Relaxed structures from a DFT study of interstitial H at the threading edge (a-type) dislocation in AlN (P63mc)

They can include metastable forms and reference structures, such as a clean host or a free molecule. Learned potentials proposed many of the starting structures, and made any amorphous part.

The defect in the perfect supercell (Al336HN336, net moment 1 μB), relaxed in r2SCAN:
673
Lattice="17.088 -18.8346 0 20.1949 18.8346 0 0 0 9.9566" pbc="T T T"
Al 17.135 -17.014 0.093
Al 35.729 -0.951 0.093
Al 34.129 1.821 0.093
N 15.535 -14.344 1.875
N 18.653 -14.335 1.876
N 21.753 -14.347 1.884
N 10.869 -11.653 1.882
N 13.98 -11.655 1.883
N 17.09 -11.655 1.883
N 20.2 -11.653 1.882
N 23.304 -11.658 1.883
N 9.319 -8.966 1.883
N 12.427 -8.966 1.883
N 15.535 -8.966 1.883
N 18.642 -8.966 1.883
N 21.75 -8.966 1.883
N 24.856 -8.968 1.883
N 7.767 -6.278 1.883
N 10.874 -6.277 1.883
N 13.981 -6.277 1.883
N 17.088 -6.277 1.883
N 20.195 -6.277 1.883
N 23.302 -6.277 1.883
N 26.408 -6.279 1.883
N 29.514 -6.28 1.883
N 6.215 -3.588 1.883
N 9.322 -3.587 1.883
N 12.428 -3.587 1.883
N 15.535 -3.587 1.883
N 18.641 -3.587 1.883
N 21.748 -3.587 1.883
N 24.854 -3.587 1.883
N 27.96 -3.589 1.883
N 31.066 -3.591 1.883
N 1.559 -0.9 1.875
N 4.665 -0.897 1.883
N 7.77 -0.897 1.883
N 10.876 -0.897 1.883
N 13.982 -0.897 1.883
N 17.088 -0.897 1.883
N 20.194 -0.897 1.883
N 23.3 -0.897 1.883
N 26.406 -0.897 1.883
N 29.511 -0.898 1.883
N 32.617 -0.9 1.875
N 3.126 1.796 1.876
N 6.222 1.795 1.882
N 9.324 1.794 1.883
N 12.429 1.794 1.883
N 15.535 1.794 1.883
N 18.641 1.794 1.883
N 21.747 1.794 1.883
N 24.851 1.794 1.883
N 27.954 1.795 1.882
N 31.05 1.796 1.876
N 7.77 4.485 1.883
N 10.875 4.484 1.883
N 13.982 4.484 1.883
N 17.088 4.484 1.883
N 20.194 4.484 1.883
N 23.3 4.484 1.883
N 26.406 4.485 1.883
N 29.511 4.487 1.884
N 32.611 4.5 1.876
N 9.322 7.175 1.883
N 12.428 7.174 1.883
N 15.534 7.173 1.883
N 18.641 7.173 1.883
N 21.748 7.174 1.883
N 24.854 7.174 1.883
N 27.96 7.176 1.883
N 10.874 9.865 1.883
N 13.98 9.862 1.883
N 17.087 9.863 1.883
N 20.195 9.863 1.883
N 23.302 9.863 1.883
N 26.408 9.866 1.883
N 15.531 12.549 1.882
N 21.751 12.549 1.882
N 18.641 12.551 1.884
N 24.856 12.555 1.883
N 17.08 15.229 1.876
N 20.202 15.229 1.876
N 23.304 15.244 1.883
N 17.144 -17.008 1.987
N 35.729 -0.962 1.986
N 34.12 1.826 1.986
Al 35.729 0.897 2.41
Al 13.969 -15.207 2.486
Al 17.1 -15.207 2.486
Al 20.198 -15.245 2.471
Al 21.751 -12.554 2.473
Al 12.422 -12.546 2.472
Al 15.535 -12.549 2.471
Al 18.648 -12.546 2.472
Al 10.872 -9.861 2.473
Al 13.981 -9.861 2.473
Al 17.089 -9.861 2.473
Al 20.197 -9.861 2.473
Al 23.303 -9.864 2.473
Al 26.409 -9.866 2.473
Al 9.321 -7.173 2.473
Al 12.428 -7.173 2.473
Al 15.535 -7.173 2.473
Al 18.642 -7.173 2.473
Al 21.749 -7.173 2.473
Al 24.855 -7.175 2.473
Al 27.961 -7.176 2.473
Al 4.663 -4.487 2.473
Al 7.769 -4.484 2.473
Al 10.875 -4.484 2.473
Al 13.981 -4.483 2.473
Al 17.088 -4.483 2.473
Al 20.195 -4.483 2.473
Al 23.301 -4.484 2.473
Al 26.407 -4.485 2.473
Al 29.512 -4.487 2.473
Al 3.113 -1.797 2.471
Al 6.218 -1.795 2.473
Al 9.323 -1.794 2.473
Al 12.429 -1.793 2.473
Al 15.535 -1.793 2.473
Al 18.641 -1.793 2.473
Al 21.747 -1.793 2.473
Al 24.853 -1.794 2.473
Al 27.958 -1.795 2.473
Al 31.063 -1.797 2.471
Al 34.148 -1.824 2.486
Al 1.594 0.888 2.486
Al 4.672 0.897 2.472
Al 7.773 0.897 2.473
Al 10.877 0.897 2.473
Al 13.982 0.897 2.473
Al 17.088 0.897 2.473
Al 20.194 0.897 2.473
Al 23.299 0.897 2.473
Al 26.403 0.896 2.473
Al 29.504 0.897 2.472
Al 32.582 0.887 2.486
Al 6.217 3.589 2.473
Al 9.323 3.588 2.473
Al 12.428 3.587 2.473
Al 15.535 3.587 2.473
Al 18.641 3.587 2.473
Al 21.747 3.587 2.473
Al 24.853 3.587 2.473
Al 27.959 3.588 2.473
Al 31.066 3.589 2.471
Al 7.769 6.279 2.473
Al 10.874 6.278 2.473
Al 13.981 6.277 2.473
Al 17.088 6.277 2.473
Al 20.194 6.277 2.473
Al 23.301 6.278 2.473
Al 26.408 6.278 2.473
Al 29.513 6.281 2.473
Al 12.427 8.967 2.473
Al 15.534 8.967 2.473
Al 18.641 8.967 2.473
Al 21.749 8.967 2.473
Al 24.856 8.967 2.473
Al 27.962 8.97 2.473
Al 13.978 11.655 2.473
Al 17.087 11.656 2.473
Al 20.196 11.656 2.473
Al 23.304 11.655 2.473
Al 26.41 11.659 2.473
Al 15.529 14.339 2.472
Al 18.641 14.346 2.471
Al 21.754 14.34 2.472
Al 20.223 17.011 2.486
N 13.977 -15.203 4.366
N 17.092 -15.203 4.366
N 20.196 -15.246 4.373
N 21.75 -12.554 4.373
N 12.423 -12.546 4.373
N 15.535 -12.545 4.373
N 18.647 -12.546 4.373
N 10.873 -9.861 4.372
N 13.98 -9.86 4.372
N 17.089 -9.86 4.372
N 20.197 -9.861 4.372
N 23.302 -9.864 4.373
N 26.408 -9.866 4.373
N 9.321 -7.173 4.372
N 12.428 -7.172 4.372
N 15.535 -7.172 4.372
N 18.642 -7.172 4.372
N 21.749 -7.173 4.372
N 24.855 -7.175 4.373
N 27.96 -7.177 4.372
N 4.664 -4.488 4.372
N 7.769 -4.484 4.372
N 10.875 -4.484 4.372
N 13.982 -4.483 4.372
N 17.088 -4.483 4.372
N 20.195 -4.483 4.372
N 23.301 -4.484 4.372
N 26.406 -4.485 4.372
N 29.511 -4.488 4.372
N 3.117 -1.799 4.373
N 6.219 -1.795 4.372
N 9.323 -1.794 4.372
N 12.429 -1.793 4.372
N 15.535 -1.793 4.372
N 18.641 -1.793 4.373
N 21.747 -1.793 4.373
N 24.853 -1.794 4.372
N 27.957 -1.795 4.372
N 31.059 -1.8 4.372
N 34.14 -1.82 4.366
N 1.594 0.879 4.366
N 4.672 0.897 4.373
N 7.773 0.896 4.372
N 10.877 0.897 4.372
N 13.982 0.897 4.373
N 17.088 0.897 4.373
N 20.194 0.897 4.373
N 23.299 0.897 4.372
N 26.403 0.896 4.372
N 29.504 0.896 4.373
N 32.582 0.878 4.366
N 35.729 0.897 4.397
N 6.217 3.588 4.373
N 9.322 3.588 4.373
N 12.428 3.587 4.373
N 15.535 3.587 4.373
N 18.641 3.587 4.373
N 21.747 3.587 4.373
N 24.854 3.587 4.373
N 27.959 3.588 4.373
N 31.068 3.588 4.373
N 7.768 6.279 4.373
N 10.874 6.278 4.373
N 13.981 6.277 4.373
N 17.088 6.277 4.373
N 20.195 6.277 4.373
N 23.301 6.277 4.373
N 26.408 6.278 4.373
N 29.514 6.28 4.373
N 12.426 8.967 4.373
N 15.534 8.967 4.373
N 18.641 8.967 4.373
N 21.749 8.967 4.373
N 24.856 8.967 4.373
N 27.962 8.97 4.373
N 13.978 11.655 4.372
N 17.087 11.656 4.373
N 20.196 11.657 4.373
N 23.305 11.655 4.372
N 26.41 11.659 4.372
N 15.528 14.34 4.373
N 18.641 14.349 4.373
N 21.754 14.341 4.373
N 20.231 17.015 4.366
Al 17.138 -17.012 4.861
Al 35.729 -0.955 4.861
Al 34.126 1.823 4.861
Al 15.535 -14.335 4.97
Al 18.65 -14.336 4.97
Al 21.752 -14.348 4.961
Al 10.87 -11.653 4.963
Al 13.979 -11.653 4.962
Al 17.09 -11.653 4.962
Al 20.199 -11.653 4.963
Al 23.304 -11.658 4.962
Al 9.319 -8.966 4.962
Al 12.427 -8.966 4.962
Al 15.535 -8.966 4.962
Al 18.643 -8.965 4.962
Al 21.75 -8.966 4.962
Al 24.856 -8.968 4.962
Al 7.768 -6.278 4.962
Al 10.874 -6.277 4.962
Al 13.981 -6.276 4.962
Al 17.088 -6.276 4.962
Al 20.195 -6.276 4.962
Al 23.302 -6.277 4.962
Al 26.408 -6.279 4.962
Al 29.514 -6.281 4.962
Al 6.216 -3.588 4.962
Al 9.322 -3.587 4.962
Al 12.428 -3.587 4.962
Al 15.535 -3.587 4.962
Al 18.641 -3.587 4.962
Al 21.748 -3.587 4.962
Al 24.854 -3.588 4.962
Al 27.96 -3.589 4.962
Al 31.065 -3.592 4.962
Al 1.567 -0.904 4.97
Al 4.666 -0.898 4.962
Al 7.771 -0.897 4.962
Al 10.876 -0.897 4.962
Al 13.982 -0.897 4.962
Al 17.088 -0.897 4.962
Al 20.194 -0.897 4.962
Al 23.3 -0.897 4.962
Al 26.405 -0.897 4.962
Al 29.509 -0.898 4.962
Al 32.609 -0.905 4.97
Al 3.123 1.794 4.97
Al 6.221 1.795 4.963
Al 9.324 1.794 4.962
Al 12.429 1.794 4.962
Al 15.535 1.794 4.962
Al 18.641 1.794 4.962
Al 21.747 1.794 4.962
Al 24.852 1.794 4.962
Al 27.955 1.794 4.963
Al 31.053 1.794 4.97
Al 7.769 4.485 4.962
Al 10.875 4.484 4.962
Al 13.981 4.484 4.962
Al 17.088 4.484 4.962
Al 20.194 4.484 4.962
Al 23.3 4.484 4.962
Al 26.407 4.485 4.962
Al 29.513 4.486 4.961
Al 32.614 4.498 4.97
Al 9.322 7.175 4.962
Al 12.428 7.174 4.962
Al 15.534 7.174 4.962
Al 18.641 7.174 4.962
Al 21.748 7.174 4.962
Al 24.855 7.174 4.962
Al 27.961 7.176 4.962
Al 10.874 9.865 4.962
Al 13.98 9.863 4.962
Al 17.088 9.863 4.962
Al 20.195 9.863 4.962
Al 23.303 9.863 4.962
Al 26.409 9.865 4.962
Al 15.531 12.549 4.963
Al 21.751 12.55 4.963
Al 18.641 12.553 4.961
Al 24.857 12.554 4.962
Al 17.08 15.233 4.97
Al 20.203 15.233 4.97
Al 23.306 15.243 4.962
N 17.144 -17.008 6.747
N 35.729 -0.962 6.747
N 34.12 1.826 6.747
N 15.535 -14.353 6.869
N 18.646 -14.343 6.869
N 21.752 -14.348 6.861
N 10.872 -11.656 6.862
N 13.981 -11.658 6.862
N 17.088 -11.657 6.862
N 20.198 -11.656 6.862
N 23.304 -11.658 6.862
N 9.32 -8.967 6.862
N 12.427 -8.967 6.862
N 15.535 -8.967 6.862
N 18.642 -8.967 6.862
N 21.75 -8.967 6.862
N 24.856 -8.968 6.862
N 7.767 -6.278 6.862
N 10.874 -6.277 6.862
N 13.981 -6.277 6.862
N 17.088 -6.277 6.862
N 20.195 -6.277 6.862
N 23.302 -6.277 6.862
N 26.408 -6.278 6.862
N 29.515 -6.279 6.862
N 6.215 -3.588 6.862
N 9.321 -3.587 6.862
N 12.428 -3.587 6.862
N 15.535 -3.587 6.862
N 18.641 -3.587 6.862
N 21.748 -3.587 6.862
N 24.854 -3.587 6.862
N 27.961 -3.588 6.862
N 31.067 -3.588 6.862
N 1.551 -0.895 6.869
N 4.662 -0.898 6.862
N 7.769 -0.897 6.862
N 10.875 -0.897 6.862
N 13.982 -0.897 6.862
N 17.088 -0.897 6.862
N 20.194 -0.897 6.862
N 23.301 -0.897 6.862
N 26.407 -0.897 6.862
N 29.514 -0.898 6.862
N 32.625 -0.896 6.869
N 3.115 1.794 6.869
N 6.218 1.794 6.862
N 9.323 1.794 6.862
N 12.429 1.794 6.862
N 15.535 1.794 6.862
N 18.641 1.794 6.862
N 21.747 1.794 6.862
N 24.853 1.794 6.862
N 27.958 1.794 6.862
N 31.061 1.794 6.869
N 7.769 4.485 6.862
N 10.875 4.484 6.862
N 13.981 4.484 6.862
N 17.088 4.484 6.862
N 20.194 4.484 6.862
N 23.301 4.484 6.862
N 26.407 4.485 6.862
N 29.512 4.486 6.861
N 32.618 4.491 6.869
N 9.322 7.175 6.862
N 12.428 7.174 6.862
N 15.534 7.174 6.862
N 18.641 7.174 6.862
N 21.748 7.174 6.862
N 24.855 7.174 6.862
N 27.961 7.176 6.862
N 10.874 9.865 6.862
N 13.98 9.863 6.862
N 17.087 9.863 6.862
N 20.195 9.864 6.862
N 23.302 9.864 6.862
N 26.408 9.866 6.862
N 15.533 12.552 6.862
N 18.641 12.552 6.861
N 21.75 12.552 6.862
N 24.856 12.556 6.862
N 17.084 15.24 6.869
N 20.198 15.24 6.869
N 23.303 15.247 6.862
Al 35.73 0.897 6.954
Al 13.978 -15.26 7.441
Al 17.091 -15.26 7.441
Al 34.189 -1.79 7.441
Al 1.543 0.906 7.441
Al 32.633 0.906 7.441
Al 20.182 17.045 7.441
Al 20.199 -15.245 7.451
Al 12.426 -12.551 7.451
Al 15.535 -12.556 7.452
Al 18.643 -12.551 7.451
Al 21.75 -12.555 7.451
Al 10.873 -9.863 7.451
Al 13.981 -9.864 7.451
Al 17.088 -9.864 7.451
Al 20.196 -9.863 7.451
Al 23.302 -9.865 7.451
Al 26.409 -9.866 7.451
Al 9.321 -7.174 7.451
Al 12.428 -7.174 7.451
Al 15.535 -7.173 7.451
Al 18.641 -7.173 7.451
Al 21.749 -7.173 7.451
Al 24.855 -7.175 7.451
Al 27.961 -7.176 7.451
Al 4.662 -4.485 7.451
Al 7.768 -4.484 7.451
Al 10.875 -4.484 7.451
Al 13.981 -4.483 7.451
Al 17.088 -4.483 7.451
Al 20.195 -4.484 7.451
Al 23.301 -4.484 7.451
Al 26.407 -4.485 7.451
Al 29.514 -4.485 7.451
Al 3.107 -1.794 7.452
Al 6.215 -1.794 7.451
Al 9.322 -1.794 7.451
Al 12.428 -1.793 7.451
Al 15.535 -1.793 7.451
Al 18.641 -1.793 7.451
Al 21.747 -1.794 7.451
Al 24.854 -1.794 7.451
Al 27.961 -1.795 7.451
Al 31.069 -1.794 7.452
Al 4.665 0.896 7.451
Al 7.77 0.897 7.451
Al 10.876 0.897 7.451
Al 13.982 0.897 7.451
Al 17.088 0.897 7.451
Al 20.194 0.897 7.451
Al 23.3 0.897 7.451
Al 26.405 0.896 7.451
Al 29.511 0.895 7.451
Al 6.216 3.588 7.451
Al 9.322 3.588 7.451
Al 12.428 3.587 7.451
Al 15.535 3.587 7.451
Al 18.641 3.587 7.451
Al 21.747 3.587 7.451
Al 24.854 3.587 7.451
Al 27.96 3.588 7.451
Al 31.065 3.59 7.451
Al 7.768 6.279 7.451
Al 10.874 6.278 7.451
Al 13.981 6.277 7.451
Al 17.088 6.277 7.451
Al 20.195 6.277 7.451
Al 23.301 6.278 7.451
Al 26.408 6.278 7.451
Al 29.514 6.28 7.451
Al 12.427 8.967 7.451
Al 15.534 8.967 7.451
Al 18.641 8.967 7.451
Al 21.748 8.967 7.451
Al 24.856 8.968 7.451
Al 27.962 8.97 7.451
Al 13.979 11.657 7.451
Al 17.087 11.657 7.451
Al 20.195 11.657 7.451
Al 23.303 11.657 7.451
Al 26.409 11.659 7.451
Al 15.531 14.346 7.451
Al 18.641 14.346 7.451
Al 21.752 14.347 7.451
H 35.73 0.896 8.661
N 12.428 -12.552 9.35
N 18.642 -12.551 9.35
N 4.664 0.895 9.35
N 29.511 0.895 9.35
N 15.53 14.347 9.35
N 21.752 14.348 9.35
N 13.978 -15.263 9.352
N 17.092 -15.263 9.352
N 20.199 -15.244 9.35
N 15.535 -12.559 9.351
N 21.749 -12.555 9.351
N 10.874 -9.863 9.351
N 13.982 -9.864 9.351
N 17.088 -9.864 9.351
N 20.196 -9.863 9.351
N 23.302 -9.865 9.351
N 26.408 -9.866 9.351
N 9.321 -7.174 9.351
N 12.428 -7.174 9.351
N 15.535 -7.173 9.351
N 18.641 -7.174 9.351
N 21.748 -7.173 9.351
N 24.855 -7.175 9.351
N 27.961 -7.176 9.351
N 4.661 -4.484 9.351
N 7.768 -4.484 9.351
N 10.875 -4.484 9.351
N 13.981 -4.483 9.351
N 17.088 -4.483 9.351
N 20.195 -4.484 9.351
N 23.301 -4.484 9.351
N 26.407 -4.485 9.351
N 29.514 -4.485 9.351
N 3.104 -1.792 9.351
N 6.215 -1.794 9.351
N 9.322 -1.794 9.351
N 12.428 -1.793 9.351
N 15.535 -1.793 9.351
N 18.641 -1.793 9.351
N 21.747 -1.794 9.351
N 24.854 -1.794 9.351
N 27.961 -1.795 9.351
N 31.071 -1.793 9.351
N 34.192 -1.789 9.352
N 1.541 0.908 9.352
N 7.77 0.896 9.351
N 10.876 0.897 9.351
N 13.982 0.897 9.351
N 17.088 0.897 9.351
N 20.194 0.897 9.351
N 23.3 0.897 9.351
N 26.406 0.896 9.351
N 32.635 0.908 9.352
N 6.216 3.588 9.351
N 9.322 3.587 9.351
N 12.428 3.587 9.351
N 15.535 3.587 9.351
N 18.641 3.587 9.351
N 21.748 3.587 9.351
N 24.854 3.587 9.351
N 27.96 3.588 9.351
N 31.065 3.59 9.35
N 7.768 6.279 9.351
N 10.874 6.278 9.351
N 13.981 6.277 9.351
N 17.088 6.277 9.351
N 20.195 6.277 9.351
N 23.301 6.278 9.351
N 26.408 6.278 9.351
N 29.515 6.279 9.351
N 12.427 8.968 9.351
N 15.534 8.967 9.351
N 18.641 8.968 9.351
N 21.749 8.968 9.351
N 24.856 8.968 9.351
N 27.962 8.97 9.351
N 13.979 11.657 9.351
N 17.087 11.657 9.351
N 20.195 11.658 9.351
N 23.303 11.658 9.351
N 26.409 11.659 9.351
N 18.641 14.345 9.35
N 20.179 17.046 9.352
Al 15.535 -14.357 9.932
Al 18.646 -14.344 9.933
Al 21.752 -14.348 9.941
Al 10.872 -11.656 9.94
Al 13.982 -11.658 9.94
Al 17.087 -11.658 9.94
Al 20.197 -11.656 9.94
Al 23.303 -11.658 9.94
Al 9.32 -8.967 9.94
Al 12.428 -8.967 9.94
Al 15.535 -8.967 9.94
Al 18.642 -8.967 9.94
Al 21.749 -8.967 9.94
Al 24.856 -8.968 9.94
Al 7.768 -6.278 9.94
Al 10.874 -6.277 9.94
Al 13.981 -6.277 9.94
Al 17.088 -6.277 9.94
Al 20.195 -6.277 9.94
Al 23.302 -6.277 9.94
Al 26.408 -6.278 9.94
Al 29.515 -6.279 9.94
Al 6.215 -3.588 9.94
Al 9.322 -3.587 9.94
Al 12.428 -3.587 9.94
Al 15.535 -3.587 9.94
Al 18.641 -3.587 9.94
Al 21.748 -3.587 9.94
Al 24.854 -3.588 9.94
Al 27.961 -3.588 9.94
Al 31.068 -3.588 9.94
Al 1.547 -0.893 9.932
Al 4.661 -0.898 9.94
Al 7.768 -0.897 9.94
Al 10.875 -0.897 9.94
Al 13.982 -0.897 9.94
Al 17.088 -0.897 9.94
Al 20.194 -0.897 9.94
Al 23.301 -0.897 9.94
Al 26.407 -0.897 9.94
Al 29.515 -0.898 9.94
Al 32.629 -0.893 9.932
N 35.729 0.897 9.914
Al 3.114 1.795 9.933
Al 6.217 1.794 9.94
Al 9.323 1.794 9.94
Al 12.429 1.794 9.94
Al 15.535 1.794 9.94
Al 18.641 1.794 9.94
Al 21.747 1.794 9.94
Al 24.853 1.794 9.94
Al 27.958 1.794 9.94
Al 31.062 1.795 9.933
Al 7.769 4.485 9.94
Al 10.875 4.484 9.94
Al 13.981 4.484 9.94
Al 17.088 4.484 9.94
Al 20.194 4.484 9.94
Al 23.301 4.484 9.94
Al 26.407 4.484 9.94
Al 29.512 4.486 9.941
Al 32.618 4.49 9.933
Al 9.321 7.175 9.94
Al 12.428 7.174 9.94
Al 15.534 7.174 9.94
Al 18.641 7.174 9.94
Al 21.748 7.174 9.94
Al 24.855 7.175 9.94
Al 27.961 7.176 9.94
Al 10.874 9.865 9.94
Al 13.98 9.864 9.94
Al 17.087 9.864 9.94
Al 20.195 9.864 9.94
Al 23.302 9.864 9.94
Al 26.409 9.866 9.94
Al 15.533 12.553 9.94
Al 18.641 12.553 9.941
Al 21.75 12.553 9.94
Al 24.856 12.556 9.94
Al 17.085 15.24 9.933
Al 20.197 15.24 9.933
Al 23.303 15.247 9.94
